Computed values

* Mg7AlTi16O32 (P-43m): r²SCAN V/N 11 Å^3/atom
* KGeAs (P6_3mc, No. 186): r2SCAN+rVV10 V/N 27 Å^3/atom
* Sr5Ru2O9 (I4/mmm, No. 139), no spin: r²SCAN V/N 14 Å^3/atom
* KBiTiVO6 (Pma2, No. 28): r²SCAN V/N 13 Å^3/atom
* Er2Cu2In (P4/mbm): r²SCAN V/N 20 Å^3/atom
* LaYTi2O4N2 (Pc): r²SCAN V/N 12 Å^3/atom
* SrLaMnNbO6 (Pc): r2SCAN+U V/N 13 Å^3/atom
* ZrSnSi2Se6 (P312, No. 149): r2SCAN+rVV10 V/N 26 Å^3/atom